formula, space group, case, functional, lowest q = 0 optical phonon frequency ν_opt (minus sign if imaginary) [cm⁻¹]
epsilon-Cu3Sn, "Pmmn, #59", "(001) plane strained biaxially by +1.6%, remaining dimensions unchanged", r2SCAN, 90.46